Simulation summary

freestanding ZrO2 membrane with (-111) faces and 5 cation layers, derived from the monoclinic P21/c polymorph, uncapped, biaxial strain: -1.5% / r2SCAN+rVV10 (remark: not checked against measurements; the k-mesh can miss a band edge) / ionization energy averaged over both surfaces 6.96 eV / electron affinity E_vac − E_C (avg. of both sides) 3.01 eV / theoretical energy gap (counting any surface states) 3.95 eV
CH2CHCC* dissociation to CHCHCC* + H* at the (110) surface of molybdenum / harmonic transition-state theory on rev-vdW-DF2 (remark: this method missed its lab check on barriers) / log₁₀ of the forward rate constant k_f (s⁻¹) at 200 °C 9.0 / log₁₀ of the forward rate constant k_f (s⁻¹) at 300 °C 9.8 / log₁₀ of the forward rate constant k_f (s⁻¹) at 400 °C 10.3 / log10 of the reverse rate constant in s⁻¹ at 300 °C, per site at unit coverages 5.9
CuS2 [Pnnm], (001) top surface, current along [100], single crystal with fully diffuse surfaces / r2SCAN + a Boltzmann size-effect model (remark: not checked against measurements; its bulk resistivity comes from a calculation that missed its lab check) / electrical resistivity as a 5 nm thin film at 295 K 27.2 μΩ·cm / electrical resistivity as a 10 nm thin film at 295 K 21.9 μΩ·cm / electrical resistivity as a 20 nm thin film at 295 K 19.3 μΩ·cm
reaction Rh(cod)(Cp)* → Rh(cod)* + (Cp)* on Rh(111) precovered with 3.8 NH per nm², 1.57 nm² cell, cod: 1,5-cyclooctadiene / rev-vdW-DF2 (remark: this method missed its lab check on clean surfaces' barriers; the clean surface's value is doubtful; only an estimate, as no saddle converged; it binds differently on the clean surface) / change in transition-state energy from the clean surface, with both energies relative to the gas 0.90 eV
a-InZnO (In:Zn = 1:2), Zn atom (bonded to 5 O; 2.75 Å from the defect) at interstitial H (charge -1; as H on metal; nearest metals Zn at 1.7 Å, Zn at 1.7 Å, Zn at 1.8 Å, Zn at 2.8 Å and In at 3.2 Å) / r²SCAN (remark: not checked against measurements; a learned potential made the glass; it may ionize in a larger cell; usually not the lowest form at this charge; without the cell's charged background, about 0.2 eV higher per unit of positive charge; with the core hole its sign may differ) / initial-state contribution to the Zn 1s binding energy shift from the average over Zn atoms in the defect-free film -0.04 eV / initial-state ΔBE(Zn 1s) vs. the same atom without the defect -0.03 eV
BaMg2Si2 [I4/mmm, no. 139], DFT-r2SCAN optimised crystal structure / LAK + Boltzmann transport with a constant mean free path (remark: the same calculation in r2SCAN missed its lab check) / Hall carrier density at 295 K from the absolute value of the average Hall coefficient 0.201 ×10²² cm⁻³ / Hall mobility μ_H at 295 K per nanometer of mean free path 3.68 cm²/Vs
H-terminated Si(111) (one H per surface Si atom), etch step (*Si)3Si(NH2) + HF(g) → (*Si)2SiF(NH2) + *SiH (HF breaking the Si-Si back bond), in-plane cell area of 1.15 nm² / rev-vdW-DF2//r2SCAN+rVV10 (remark: not checked against measurements) / energy of adsorption before reaction (negative = favourable) -0.52 eV / ΔE (separated reactants → product) -0.31 eV
amorphous In-Zn oxide (In:Zn = 2:1), Zn atom (neighbours O at 1.91, 1.91 and 1.93 Å; H at 1.66 Å; nearest metal In at 2.87 Å; 1.66 Å from the defect) at interstitial H (charge -1; as H on metal; nearest metals Zn at 1.7 Å, In at 2.0 Å, Zn at 2.7 Å, In at 2.8 Å and In at 3.2 Å) / r²SCAN (remark: such values missed their lab check; a learned potential made the glass; usually not the lowest form at this charge) / ⁶⁷Zn quadrupole coupling constant (C_Q) 16.5 MHz / EFG asymmetry parameter η 0.54
amorphous mixed oxide of indium, gallium and zinc in the atomic proportions 1:2:1, Ga atom (bonded to 4 O; 3.43 Å from the defect) at interstitial H (charge -1; as H on metal; nearest metals In at 1.8 Å, In at 2.6 Å, In at 3.2 Å, In at 3.4 Å and Ga at 3.4 Å) / r²SCAN (remark: not checked against measurements; a learned potential made the glass; usually not the lowest form at this charge; without the cell's charged background, about 0.2 eV higher per unit of positive charge; with the core hole its sign may differ) / initial-state contribution to the Ga 1s binding energy shift from the average over Ga atoms in the defect-free film 0.22 eV / initial-state ΔBE(Ga 1s) vs. the same atom without the defect -0.08 eV
Rh5Ge3 [Pbam], r2SCAN structure, axes c < a < b / HSE06 + Boltzmann transport with a constant mean free path (remark: the same calculation in r2SCAN missed its lab check; a component's sign depends on the scattering that is assumed) / ordinary low-field Hall coefficient R_H for B ∥ a at 295 K (negative for electrons) 0.639 ×10⁻¹⁰ m³/C / weak-field ordinary Hall coefficient at 295 K with the magnetic field along the b axis 1.70 ×10⁻¹⁰ m³/C / weak-field ordinary Hall constant at 295 K for a c-axis field (positive if hole-like) -0.153 ×10⁻¹⁰ m³/C / ordinary R_H at 295 K (low-field limit, directional average, negative if electron-like) 0.729 ×10⁻¹⁰ m³/C
H3O⁺-promoted hydrolysis of the Si–N bond of the Si3N4 model cluster Si(NHSiH3)2(OH)-NHSiH3 in water, microsolvated by 3 extra waters, 1 mol/L etchant, associative route / PBE0-D3(BJ)/SMD//B3LYP-D4 (remark: this method missed its lab check; the change with temperature is unreliable; ωB97M-V's Si-N barriers are far below those from measured etch rates) / log10 of the Eyring rate constant per bond (s⁻¹) at 80 °C and 1 M etchant 3.2 / log10 of the Eyring rate constant per bond (s⁻¹) at 160 °C and 1 M etchant 3.2
atomic fluorine adsorbed as a layer on Al-terminated Al3Ti(110), A = 1.4 nm² / RPBE//rev-vdW-DF2 (remark: not checked against measurements; the surface itself rearranges; lies above a mixture of thinner and denser layers in rev-vdW-DF2) / average formation energy per adsorbate at a coverage of 6.4 nm⁻², relative to gas-phase F2 -4.04 eV / average formation energy per adsorbate at a coverage of 8.6 nm⁻², relative to gas-phase F2 -4.05 eV / average formation energy per adsorbate at a coverage of 10.7 nm⁻², relative to gas-phase F2 -4.07 eV